compound, symmetry, theory, result
Ag3CuLa2, "Pmm2, no. 25", DFT (r2SCAN), bulk modulus B0 63 GPa
PuHgTl2Cl6, "R3, no. 146", r2SCAN+U, ΔEf -1.48 eV atom⁻¹